Formula & Space group & Case & Functional & Remark & Result \\
\hline
CH$_{3}$OH* → CH$_{2}$OH* + H* on N/Ti-terminated TiN(100) & - & - & RPBE//rev-vdW-DF2 & not checked against measurements & Δ$_{r}$E for separately adsorbed species 1.09 eV \\
additional H adatom on Rh(111) already carrying 5.1 H atoms/nm² & - & 1.57 nm² cell & r²SCAN+rVV10//rev-vdW-DF2 & the same calculation in rev-vdW-DF2 missed its lab check on clean surfaces; the slab's lower magnetic state isn't used; the clean surface's cell may differ in width & change in E$_{ads}$ with respect to the pristine surface (positive = less strongly bound) 0.03 eV \\
a free-standing (010) film of 6 cation layers cut from monoclinic (P21/c) ZrO2 & - & with 3 H2O taken up on each face per 27 Å² cell & r²SCAN+rVV10 & this method missed its lab check & surface energy γ (mean of both faces, relative to the crystal and free H2O at 0 K) -0.58 J m-2; average adsorption energy E$_{ads}$ per H$_{2}$O molecule, referenced to the clean slab (negative if favourable) -1.217 eV \\
clean (110) surface of molybdenum & - & reaction MoCl5 → MoCl4* + Cl* at a full inhibitor layer of CF3COOH (bound by CF3COOH → C2OF3* + O* + ½ H2; 3.9 per nm²), less one molecule per cell,, 1.54 nm² cell, gas at 10 Pa & transition-state theory on optB88-vdW//r²SCAN+rVV10 & not checked against measurements; from a constrained structure, not a true saddle; the inhibitors move aside, over an unknown barrier; the product can fall back, so it assumes a further step that takes 1 s; with estimated vibrations & log10 of net reaction events per site per second at 250 °C, disregarding competing reactions -1.0; log10 of net reaction events per site per second at 400 °C, disregarding competing reactions -2.5; log10 of net reaction events per site per second at 550 °C, disregarding competing reactions -4.6 \\
gas-phase reaction CH3CH2OH + Si(CH3)(OSiH3)3 → CH4 + Si(OSiH3)3(OCH2CH3) & - & second reactant: a molecular model of a methyl; surface modeled: a low-k organosilicate & r²SCAN-D4//ωB97X-D3(BJ) & not checked against measurements & Δ‡H at 298 K (singlet PES, referenced to separated reactants) 144.3 kJ mol⁻¹ \\
Cu(cod) adsorbed on Al-terminated θ-CuAl2(001) & - & cod: 1,5-cyclooctadiene & r²SCAN+rVV10//rev-vdW-DF2 & the same calculation in rev-vdW-DF2 missed its lab check & E$_{f}$ [reference phases: Cu(s), CH$_{4}$(g), H$_{2}$(g)] 7.97 eV \\
wurtzite InN & P63mc & O on N's site & DD-RSH-CAM & a further charge may be stable; this method missed its lab check & most positive stable charge 1 e; lowest thermodynamically stable charge state 0.00 e \\
wurtzite Ga$_{0.75}$Sc$_{0.25}$N alloyed with Al at 8.33% of the cation sites & - & stress-free, one quasi-random Ga32Sc12Al4N48 cell, single domain & LDA & not checked against measurements & stiffness coefficient C11 306 GPa; stiffness coefficient C12 148 GPa; stiffness coefficient C13 126 GPa; stiffness coefficient C33 265 GPa; stiffness coefficient C44 81 GPa \\
wurtzite GaN alloyed with Lu at 16.7% of the cation sites & - & (0001) film at 0% biaxial strain, one quasi-random Ga40Lu8N48 cell, lowest unconstrained path found for polarization reversal in 48 formula units & r²SCAN & not checked against measurements & energy barrier to polarisation reversal, ΔE$_{b}$ 96.3 meV per formula unit \\
4H-SiC(0001) with 1 ML of H atop the surface Si atoms & - & band of the symmetric C-H stretch of CH3 bonded to Si (3 modes per cell) at the reacting site after the step Si-H* + SiMe3(NMe2) → Si-SiMe3* + HNMe2, 1.0 nm² cell & PBEsol & not checked against measurements; the product may have lower forms & absolute IR intensity A per cell (E-field perpendicular to the surface) 10 km/mol \\
reaction Ti(N(CH3)2)3(Cp)* → Ti(CH3NCH2)(N(CH3)2)2(Cp)* + H* on Al-terminated γ-TiAl(110) & - & - & rev-vdW-DF2 & this method missed its lab check & activation barrier relative to the adsorbed reactant 1.04 eV; transition-state level on the energy profile, with the gas-phase reactant as zero -0.01 eV \\
wurtzite GaN & P6$_{3}$mc, No. 186 & interstitial Co (Co$_\text{i}$), charge +1, spin 1, about C3v symmetry, nucleus: N with 4 Ga at 1.94 to 2.06 Å and 1 Co at 2.13 Å, 2.13 Å from the atom with the most spin, mean of 3 alike & r²SCAN on HSE06 geometries & - & ¹⁴N NQCC 0.62 MHz; integrated spin magnetization in the atom's Voronoi volume 0.017 electrons \\